{"compound": "W2TaSe4Te2", "space_group": "#156", "system": "same cell size and shape as W2VSe4Te2", "method": "r2SCAN+rVV10", "average nearest-neighbor distance [Å]": 2.622, "mean distance between the tantalum site and the 6 closest atoms [Å]": 2.773}
{"compound": "TiPd2NiGe2", "space_group": "#115", "system": "same cell size and shape as ZrPd2NiGe2", "method": "r2SCAN", "average nearest-neighbor distance [Å]": 2.702, "mean distance between the titanium site and the 12 closest atoms [Å]": 2.744}
{"compound": "SrPb2Te3", "space_group": "#71", "system": "same cell size and shape as SrSn2Te3", "method": "PBEsol", "average nearest-neighbor distance [Å]": 3.195, "mean distance between the lead site and the 6 closest atoms [Å]": 3.199}
{"compound": "CrSbF6", "space_group": "#148", "system": "same cell size and shape as MoSbF6", "method": "r2SCAN", "average nearest-neighbor distance [Å]": 1.964, "mean distance between the chromium site and the 6 closest atoms [Å]": 1.930}
{"compound": "Cs2GeCl3Br", "space_group": "I4mm", "system": "on the lattice of Cs2SnCl3Br", "method": "r2SCAN", "average nearest-neighbor distance [Å]": 2.973, "mean distance between the germanium site and the 6 closest atoms [Å]": 2.761}
{"compound": "MgGa2O4", "space_group": "Pnma", "system": "+3.38% shear strain between [100] and [010]", "method": "r2SCAN", "average nearest-neighbor distance [Å]": 1.971, "minimum first-shell distance around O [Å]": 1.909, "maximum first-shell O–neighbour separation r_max [Å]": 2.353}
{"compound": "InScBi", "space_group": "#129", "method": "r2SCAN", "remark": "doubtful", "average nearest-neighbor distance [Å]": 3.058}
{"compound": "Os2Au5Si", "space_group": "#55", "system": "same cell size and shape as Fe2Au5Si", "method": "r2SCAN", "average nearest-neighbor distance [Å]": 2.606, "mean distance between the osmium site and the 12 closest atoms [Å]": 2.847}
{"compound": "Hf4Mo", "space_group": "#166", "system": "same cell size and shape as Ta4Mo", "method": "r2SCAN", "average nearest-neighbor distance [Å]": 2.669, "average Hf-site bond length (first coordination sphere) [Å]": 2.952}
{"compound": "Pd5Ag2As", "space_group": "#139", "system": "(110) plane strained biaxially by -2.25%, remaining dimensions unchanged", "method": "r2SCAN", "average nearest-neighbor distance [Å]": 2.664, "minimum first-shell distance around As [Å]": 2.629, "maximum first-shell As–neighbour separation r_max [Å]": 2.977}
{"compound": "Sc2MnCuSi4", "space_group": "Amm2", "system": "+2.4% biaxial strain in the (001) plane, other dimensions held", "method": "r2SCAN", "average nearest-neighbor distance [Å]": 2.497, "minimum first-shell distance around Si [Å]": 2.388, "maximum first-shell Si–neighbour separation r_max [Å]": 3.090}
{"compound": "Au4Si2TeSe5", "space_group": "#8", "system": "same cell size and shape as Ag4Si2TeSe5", "method": "r2SCAN", "average nearest-neighbor distance [Å]": 2.409, "mean distance between the gold site and the 4 closest atoms [Å]": 2.698}
{"compound": "Ni2Ge", "space_group": "P63/mmc", "system": "+1.6% uniaxial strain along [11-20], other dimensions held", "method": "r2SCAN", "average nearest-neighbor distance [Å]": 2.377, "minimum first-shell distance around Ge [Å]": 2.308, "maximum first-shell Ge–neighbour separation r_max [Å]": 2.654}
{"compound": "SiC", "space_group": "#156", "system": "(11-20) plane strained biaxially by +2%, remaining dimensions unchanged", "method": "PBEsol", "average nearest-neighbor distance [Å]": 1.903, "minimum first-shell distance around Si [Å]": 1.902, "maximum first-shell Si–neighbour separation r_max [Å]": 1.928}
{"compound": "MgHg2SSe2", "space_group": "#156", "system": "same cell size and shape as MgCd2SSe2", "method": "r2SCAN", "average nearest-neighbor distance [Å]": 2.736, "mean distance between the mercury site and the 6 closest atoms [Å]": 2.819}
{"compound": "SrLaCuS3", "space_group": "#63", "system": "uniaxial [010] strain of +1.6%, laterally clamped", "method": "r2SCAN", "average nearest-neighbor distance [Å]": 2.560, "minimum first-shell distance around La [Å]": 2.873, "maximum first-shell La–neighbour separation r_max [Å]": 2.896}
{"compound": "Ge2SeTe", "system": "isolated sheet, +1.5% equibiaxial in-plane strain", "method": "PBEsol", "average nearest-neighbor distance [Å]": 2.596, "thickness d from the bottommost to the topmost atom [Å]": 2.805, "minimum first-shell distance around Se [Å]": 2.492, "maximum first-shell Se–neighbour separation r_max [Å]": 2.688}
{"compound": "VAu", "space_group": "#123", "system": "uniaxial [001] strain of +3%, laterally clamped", "method": "r2SCAN", "remark": "doubtful", "average nearest-neighbor distance [Å]": 2.724, "minimum first-shell distance around Au [Å]": 2.724}
{"compound": "Al5N3PSb", "space_group": "R3m", "system": "on the lattice of Al5N3PAs", "method": "r2SCAN", "average nearest-neighbor distance [Å]": 2.011, "mean distance between the antimony site and the 4 closest atoms [Å]": 2.533}
{"compound": "PdO2F", "space_group": "C2221", "system": "on the lattice of NiO2F", "method": "PBEsol", "average nearest-neighbor distance [Å]": 1.637, "mean distance between the palladium site and the 4 closest atoms [Å]": 1.951}
{"compound": "AgRu2Al3In", "space_group": "#38", "system": "(001) plane strained biaxially by +3.6%, remaining dimensions unchanged", "method": "r2SCAN", "average nearest-neighbor distance [Å]": 2.676, "minimum first-shell distance around Ag [Å]": 2.765, "maximum first-shell Ag–neighbour separation r_max [Å]": 3.394}
{"compound": "Pd6CoAl2", "space_group": "#69", "system": "(001) plane strained biaxially by +2%, remaining dimensions unchanged", "method": "PBEsol", "average nearest-neighbor distance [Å]": 2.565, "minimum first-shell distance around Al [Å]": 2.532, "maximum first-shell Al–neighbour separation r_max [Å]": 3.012}
{"compound": "Hf2VS6", "space_group": "#148", "system": "(0001) plane strained biaxially by +3%, remaining dimensions unchanged", "method": "rev-vdW-DF2", "average nearest-neighbor distance [Å]": 2.458, "minimum first-shell distance around V [Å]": 2.432, "maximum first-shell V–neighbour separation r_max [Å]": 2.432}
{"compound": "K2O", "space_group": "#166", "system": "same cell size and shape as Tl2O", "method": "r2SCAN+D3(BJ)", "average nearest-neighbor distance [Å]": 2.461, "mean distance between the potassium site and the 3 closest atoms [Å]": 2.461}
{"compound": "Ba2SnSb2", "space_group": "#71", "system": "same cell size and shape as Ba2SnBi2", "method": "r2SCAN", "average nearest-neighbor distance [Å]": 3.356, "mean distance between the antimony site and the 9 closest atoms [Å]": 3.529}
{"compound": "TlPbI3", "space_group": "Cmcm", "system": "+3.6% biaxial strain in the (001) plane, other dimensions held", "method": "r2SCAN", "average nearest-neighbor distance [Å]": 3.325, "minimum first-shell distance around Pb [Å]": 3.259, "maximum first-shell Pb–neighbour separation r_max [Å]": 3.299}
{"compound": "LaYScAlO6", "space_group": "#146", "system": "uniaxial [11-20] strain of -1.5%, laterally clamped", "method": "r2SCAN", "average nearest-neighbor distance [Å]": 2.009, "minimum first-shell distance around La [Å]": 2.295, "maximum first-shell La–neighbour separation r_max [Å]": 2.310}
{"compound": "BiAsSb2S3Te3", "space_group": "#6", "system": "same cell size and shape as ScBiSb2S3Te3", "method": "r2SCAN+D3(BJ)", "average nearest-neighbor distance [Å]": 2.695, "mean distance between the arsenic site and the 6 closest atoms [Å]": 2.815}
{"compound": "Ca3HgO", "space_group": "#221", "system": "same cell size and shape as Ca3ZnO", "method": "r2SCAN", "average nearest-neighbor distance [Å]": 2.601, "mean distance between the mercury site and the 12 closest atoms [Å]": 3.396}
{"compound": "Mg2Zn2S2TeSe", "space_group": "Pm", "system": "on the lattice of Mg2Cd2S2TeSe", "method": "HSE06", "average nearest-neighbor distance [Å]": 2.548, "mean distance between the zinc site and the 4 closest atoms [Å]": 2.581}
{"compound": "SrIr2In9", "space_group": "#191", "system": "(11-20) plane strained biaxially by +2.4%, remaining dimensions unchanged", "method": "r2SCAN", "average nearest-neighbor distance [Å]": 2.879, "minimum first-shell distance around Sr [Å]": 3.888, "maximum first-shell Sr–neighbour separation r_max [Å]": 4.548}
{"compound": "Lu4ZrAg5", "space_group": "#123", "system": "+1.8% [001]/[110] shear strain", "method": "r2SCAN", "average nearest-neighbor distance [Å]": 3.010, "minimum first-shell distance around Zr [Å]": 2.972, "maximum first-shell Zr–neighbour separation r_max [Å]": 3.032}